Within PBEsol, AuNiIn$_8$ [C222, orthorhombic] (remark: doubtful: the k-mesh, or the interpolation on it, may be too coarse) is found to have an electronic density of states near the Fermi level (within about 0.2 eV) of 0.447 states/eV per atom.